When a Fe interstitial defect (Fe_{i}) in orthorhombic Zr6ZnN4 [Cmcm, orthorhombic] is calculated with r2SCAN, the change in cell volume induced by one extra iron atom is 14.8 Å^3 and the ΔM_tot of the cell on adding one Fe atom is 0.00 μ_B.

We ran r2SCAN on a Fe interstitial defect (Fe_{i}) in rhombohedral ordered In0.5Al0.5O [R-3m, rhombohedral] and found that its change in cell volume induced by one extra iron atom is 24.5 Å^3 and its ΔM_tot of the cell on adding one Fe atom is 2.99 μ_B.